Computed values

When cubic ZrC (Fm-3m, #225) (in shear on (110) along [1-10], other stresses relaxed) is calculated with r2SCAN, the d(Zr–C) of the most stretched bond at shear strain γ = 0% is 2.356 Å, the d(Zr–C) of the most stretched bond at shear strain γ = 1.4% is 2.373 Å, the d(Zr–C) of the most stretched bond at shear strain γ = 3.5% is 2.400 Å, the d(Zr–C) of the most stretched bond at shear strain γ = 7% is 2.449 Å and the d(Zr–C) of the most stretched bond at shear strain γ = 10.5% is 2.503 Å.